First-principles data

CsPrCdSe3 in Cmcm; PET-OMat-S (machine-learned potential); formation energy: -1.4 eV/atom
La₄OsRhFe₂Si₈ in Cm, (001) in-plane biaxial strain of +1%; optPBE-vdW; volume: 19 Å³/atom
strontium nitride chloride in Fd3̄m; vdW-DF-cx; mean electron effective mass: 0.47 m_e
Mn₆C₂O in P4₂/mnm; DFT-r2SCAN; net magnetic moment: 2.0 μB/atom
C2N4O4Te3 in C2/c, +2% uniaxial strain along [100]; HSE06+D3; calculated smallest direct gap: 1.319 eV
Ge₂SnCl₇F in Cm; rev-vdW-DF2 (remark: doubtful); mean electron effective mass: 0.80 m_e
niobyl arsenate in P4/nmm; sX-LDA; calculated smallest direct gap: 5.273 eV
Mn₂IrCo₂NiAl₂ in Imma; SevenNet-l3i5 (machine-learned potential); formation energy: -0.4 eV/atom
In₂B₄PSb₅ in P3m1, (0001) in-plane biaxial strain of -1.5%; rev-vdW-DF2; density of states within about 0.4 eV of the Fermi level: 0.328 states/eV per atom; mean in-plane stress, positive in tension: -0.958 GPa
Ba₂Ca₂Cu₄BiSb₃ in Cm; DFT-PBEsol; calculated band gap: 0.0 eV
Cu₃PTe₄ in P4̄3m; MACE-MPA-0 (machine-learned potential); formation energy: 0.0 eV/atom
Ta2MoGe2Si4 in C222; DFT-PBEsol; volume: 15 Å³/atom
C10H12N2 in P21/c, at 0.5 GPa; CAM-B3LYP; calculated smallest direct gap: 7.967 eV
TaW3 in Immm, -3% biaxial strain in the (100) plane; DFT-PBEsol; density of states within about 0.2 eV of the Fermi level: 0.392 states/eV per atom; mean Fermi velocity: 8.104 10⁵ m/s; energy relative to the unstrained cell: 52.64 meV/atom; mean in-plane stress, positive in tension: -17.56 GPa
FePtPd₂ in P3m1; EAM (force field); shear modulus (Hill average): 54.61 GPa; Young's modulus (Hill average): 150.4 GPa; elastic constant C11: 313.1 GPa; elastic constant C12: 200.4 GPa; elastic constant C13: 141.1 GPa; elastic constant C33: 270.8 GPa
LiZrNiIn in P4/nmm; DFT-PBEsol; calculated band gap: 0.0 eV
TiSTe in P3m1; r2SCAN+D3(BJ) (remark: doubtful); lattice constant c: 18.91 Å
Fe3Sn4 in C2/m; DFT-r2SCAN; volume: 19 Å³/atom
tetragonal germanium(IV) oxide, under uniaxial strain of +1% in the [100] direction, other dimensions fixed; DFT-PBEsol; calculated band gap: 1.5 eV; vs expt.: unstrained GeO2 (rutile, P42/mnm): band gap = 4.68 eV
Ca3IrO6 in Fm-3m; DFT-HSE06; largest spin moment on one atom: 1.743 μB
TaAgCu₄ in F4̄3m; DFT-PBEsol; bulk modulus: 186 GPa
Fe₃Co₂ in P3̄m1; DFT-r2SCAN; net magnetic moment: 2.4 μB/atom
Sc₃HfCo₄ in Pmmm, spins antiparallel between neighbouring (100) planes; DFT-r2SCAN; density of states within about 0.4 eV of the Fermi level: 0.441 states/eV per atom; largest spin moment on one atom: 1.059 μB
La2FeIr4Ge3 in P-4m2; DFT-PBEsol (remark: not the ground state); lattice constant a: 4.193 Å; lattice constant c: 10.26 Å; density: 12.16 g/cm³; mean distance to the nearest neighbour: 2.617 Å